Simulation summary

Q: What does HSEsol give for Sr4BiSe2I (I4/mmm, tetragonal)?
A: The calculated band gap is 1.4 eV.

Task: estimate the r2SCAN result for CsMg4B3N6 (P-1, triclinic).
Answer: calculated band gap 3.0 eV

Q: What does r2SCAN give for Sc3TaO7 (C222_1, orthorhombic)?
A: The calculated band gap is 4.0 eV.

Q: What does r2SCAN give for Y2Os3Ir (R-3m, rhombohedral)?
A: The calculated band gap is 0.0 eV.

Q: What does HSE06 give for Tl2Zn3F8 (C2/m, monoclinic)?
A: The calculated band gap is 5.2 eV.

Q: What does HSE06 give for PbSiC2 (I-42d, tetragonal)?
A: The calculated band gap is 2.2 eV.

Q: What does r²SCAN+rVV10 give for LiInSeS (Pna2_1, orthorhombic)?
A: The calculated band gap is 2.4 eV.

Task: estimate the HSE06 result for Sr4SnSi (R-3m).
Answer: calculated band gap 0.7 eV